First-principles data

We ran HSE06+SOC on P for Ge in plane 3 (site 1, with 4 Ge as neighbours) at a contact of amorphous Ti0.50Ge0.50 on Ge, sample 1 and found that its segregation energy with respect to a bulk site is -0.49 eV and its electron Schottky barrier shift Δφ_Bn is -0.470 eV.
We ran the mean of r2SCAN and BEEF-vdW on O2 on a monolayer of Pd on Pt(111), with oxygen at 1/2 ML and found that its ΔE‡(O2 dissociation) is 1.66 eV, its ΔE for dissociative adsorption of O2 is 0.53 eV and its work function Φ before O2 reaches the surface is 6.39 eV.